MnTi2SbO8 in Cmmm | r2SCAN+U | nearest neighbours (Ti–O): 1.88 Å | nearest neighbours (Mn–O): 1.95 Å | nearest neighbours (Sb–O): 1.97 Å
RhGaCuO4 in Imma | r²SCAN | nearest neighbours (Cu–O): 1.97 Å | nearest neighbours (Ga–O): 1.98 Å | nearest neighbours (Rh–O): 2.03 Å
CeBaS3 in Pnma | r2SCAN+rVV10 | nearest neighbours (Ce–S): 2.69 Å | nearest neighbours (Ba–S): 3.15 Å
Mo8NbTa3 in Immm | r²SCAN | nearest neighbours (Mo–Mo): 2.72 Å | nearest neighbours (Ta–Mo): 2.78 Å | nearest neighbours (Nb–Mo): 2.79 Å
K3Pu3TeS8 in R-3m | r2SCAN+rVV10 | nearest neighbours (Te–S): 2.69 Å | nearest neighbours (Pu–S): 2.80 Å | nearest neighbours (K–S): 3.19 Å
PtPd2Y8 in C2/m | r²SCAN | nearest neighbours (Y–Pd): 2.80 Å | nearest neighbours (Y–Pt): 2.97 Å
K5HBr4 in I4/mmm | r2SCAN+rVV10 | nearest neighbours (K–H): 2.96 Å | nearest neighbours (K–Br): 3.15 Å
VNb2Se2S4 in P3m1 | r2SCAN+rVV10 | nearest neighbours (Nb–S): 2.48 Å | nearest neighbours (V–Se): 2.49 Å
zinc tetrafluoroborate (Zn(BF4)2) in C2/m | r2SCAN+rVV10 | nearest neighbours (B–F): 1.34 Å | nearest neighbours (Zn–F): 2.01 Å
Al7Ag2Ba3 in R-3m | r²SCAN | nearest neighbours (Ag–Al): 2.74 Å | nearest neighbours (Al–Al): 2.91 Å | nearest neighbours (Ba–Ag): 3.43 Å | nearest neighbours (Ba–Al): 3.48 Å
Cu6Pd12Ni in R-3 | r²SCAN | nearest neighbours (Pd–Cu): 2.66 Å | nearest neighbours (Pd–Pd): 2.66 Å | nearest neighbours (Ni–Pd): 2.69 Å
Mg30AlTiO32 in P4/mmm | r2SCAN+U | nearest neighbours (Al–O): 1.87 Å | nearest neighbours (Mg–O): 1.98 Å | nearest neighbours (Ti–O): 2.23 Å
YO2H2Cl in P21/m | r2SCAN+rVV10 | nearest neighbours (O–H): 0.97 Å | nearest neighbours (Y–O): 2.32 Å | nearest neighbours (H–Cl): 2.45 Å
SnCuMn2Ge in Pmma | r²SCAN | nearest neighbours (Mn–Ge): 2.39 Å | nearest neighbours (Cu–Cu): 2.58 Å | nearest neighbours (Mn–Sn): 2.72 Å
Pb2SrBaO6 in Pmc21 | r²SCAN | nearest neighbours (Pb–O): 2.16 Å | nearest neighbours (Sr–O): 2.53 Å | nearest neighbours (Ba–O): 2.64 Å
Ni4Co15V in P4/mmm | r²SCAN | nearest neighbours (Co–Co): 2.46 Å | nearest neighbours (Co–Ni): 2.47 Å | nearest neighbours (V–Co): 2.48 Å